We ran RPBE on a (100)-oriented surface of TmNi4Zn in F-43m, No. 216 (remark: on (100), next to Ni and Tm) and found that its activation barrier Ea for dissociating gaseous CO on the surface, calculated with the RPBE functional is 0.57 eV, its dissociation barrier of adsorbed CO (RPBE) is 2.57 eV, its RPBE transition-state energy for CO dissociation is 0.57 eV and its final-state energy EFS for CO dissociation (adjacent fragments, RPBE) is -0.51 eV. We ran RPBE on a (010)-oriented surface of MoNiB in Cmcm, No. 63 and found that its activation barrier Ea for dissociating gaseous CO on the surface, calculated with the RPBE functional is 0.27 eV, its dissociation barrier of adsorbed CO (RPBE) is 1.62 eV, its RPBE transition-state energy for CO dissociation is 0.27 eV, its RPBE E_ads(CO, molecular) is -1.35 eV and its final-state energy EFS for CO dissociation (adjacent fragments, RPBE) is -0.95 eV. We ran RPBE on a (001)-oriented surface of Th3Ni2B2C3 in I4/mmm, No. 139 (remark: on the first side of (001), with the saddle 1.27 eV below the gas) and found that its activation barrier Ea for dissociating gaseous CO on the surface, calculated with the RPBE functional is 0.00 eV. We ran RPBE on a (001)-oriented surface of YFe2B2 in I4/mmm, No. 139 (remark: on (001), with the saddle 0.11 eV below the gas) and found that its activation barrier Ea for dissociating gaseous CO on the surface, calculated with the RPBE functional is 0.00 eV.